Computed values

PET-OMat-S (machine-learned potential) run on As2In4NSb (space group R3m), -3% uniaxial strain along [0001] finished: energy difference ΔE with respect to the unstrained lattice = 6.596 meV/atom, σ (uniaxial, tension positive) = -2.525 GPa
PET-OMAD-S (machine-learned potential) run on Ga2Ir3Sr (space group P6/mmm), +2.25% shear strain between [1-100] and [11-20] finished: energy difference ΔE with respect to the unstrained lattice = 2.086 meV/atom, shear stress component = 1.723 GPa
MACE-MPA-0 (machine-learned potential) run on FeNiPt2 (space group P4/mmm), +1% uniaxial strain along [100] finished: energy difference ΔE with respect to the unstrained lattice = 0.833 meV/atom, σ (uniaxial, tension positive) = 1.915 GPa
r²SCAN run on In5LiS4Se4 (space group P-42m), -2% uniaxial strain along [110] finished: energy difference ΔE with respect to the unstrained lattice = 2.257 meV/atom, σ (uniaxial, tension positive) = -1.314 GPa
MACE-MPA-0 (machine-learned potential) run on MnPd5 (space group Amm2), +1.5% uniaxial strain along [100], other dimensions held finished: energy difference ΔE with respect to the unstrained lattice = 2.619 meV/atom, σ (uniaxial, tension positive) = 3.538 GPa
PBEsol run on Pd2Ni3GeSi3 (space group Amm2), +2.4% shear strain between [010] and [100] finished: energy difference ΔE with respect to the unstrained lattice = 1.413 meV/atom, shear stress component = 1.422 GPa
LDA run on MgPb3Se6Sn2 (space group P3m1), +2% uniaxial strain along [11-20], other dimensions held finished: energy difference ΔE with respect to the unstrained lattice = 3.081 meV/atom, σ (uniaxial, tension positive) = 1.887 GPa
PET-MAD-S 1.6 (machine-learned potential) run on chalcopyrite AlCuS2, +1% biaxial strain in the (001) plane, other dimensions held finished: energy difference ΔE with respect to the unstrained lattice = 1.963 meV/atom, average of the two in-plane principal stresses (tension taken as positive) = 1.676 GPa
r²SCAN run on Hg3Zn5S6Se2 (space group P3m1), +1.6% biaxial strain in the (0001) plane, other dimensions held finished: energy difference ΔE with respect to the unstrained lattice = 4.660 meV/atom, average of the two in-plane principal stresses (tension taken as positive) = 2.090 GPa
r²SCAN run on Ca3Mg (space group Cmcm), +1.5% uniaxial strain along [001] (remark: doubtful) finished: energy difference ΔE with respect to the unstrained lattice = 0.607 meV/atom
MEAM (force field) run on zinc-blende AlN, +4.5% shear strain between [110] and [001] finished: energy difference ΔE with respect to the unstrained lattice = 6.453 meV/atom, shear stress component = 4.427 GPa
SevenNet-0 (machine-learned potential) run on NiPdPtSi2 (space group Pmc21), -1.2% biaxial strain in the (100) plane (remark: doubtful: it relaxed to a cell whose proportions differ from the given one's by over 8%) finished: energy difference ΔE with respect to the unstrained lattice = 2.283 meV/atom, average of the two in-plane principal stresses (tension taken as positive) = -2.186 GPa
PET-OMat-S (machine-learned potential) run on TaNbAs2 (space group Imm2), +2.4% biaxial strain in the (001) plane, other dimensions held finished: energy difference ΔE with respect to the unstrained lattice = 25.28 meV/atom, average of the two in-plane principal stresses (tension taken as positive) = 9.001 GPa
PET-OMat-S (machine-learned potential) run on MoP2 (space group C2/m), +2.4% uniaxial strain along [001], other dimensions held finished: energy difference ΔE with respect to the unstrained lattice = 8.424 meV/atom, σ (uniaxial, tension positive) = 7.329 GPa
EAM (force field) run on Mo3Ta3W2 (space group Immm), +0.8% uniaxial strain along [010] finished: energy difference ΔE with respect to the unstrained lattice = 0.929 meV/atom, σ (uniaxial, tension positive) = 2.252 GPa
r²SCAN run on AlAs3Ga3P (space group Pmm2), -1.5% uniaxial strain along [100] finished: energy difference ΔE with respect to the unstrained lattice = 2.153 meV/atom, σ (uniaxial, tension positive) = -2.030 GPa